Computed values

tetragonal BiCuSeO in #129, (001) biaxial strain, ε = -0.75%; DFT (PBEsol); volume 17 Å³/atom
monoclinic Al2Ga2N3As in #8; DFT (r2SCAN); mean distance from Ga to its 2 nearest neighbours 1.994 Å; mean distance from Al to its 2 nearest neighbours 1.963 Å